Simulation summary

dielectric-dependent PBE0 run on film of Si0.8Be0.2O1.8 on Si (remark: a learned potential made the glass; this method failed its lab check) finished: calculated Eg,ins = 9.292 eV